Computed values

PBEsol run on Ba3Bi2O8 in R-3m finished: lowest optical phonon at the zone centre (negative if imaginary) = -90.16 cm⁻¹, mean electronic relative permittivity = 4.638, long-wavelength refractive index (mean over directions) = 2.154